Formula; Symmetry; Method; Result
ordered AlSe0.75S0.25; #156; HSE06@PBE; calculated band gap 1.95 eV
BiNaS2; #166; PBEsol; "lowest optical phonon at the zone centre (negative if imaginary) 92.12 cm⁻¹; mean electronic relative permittivity 8.628"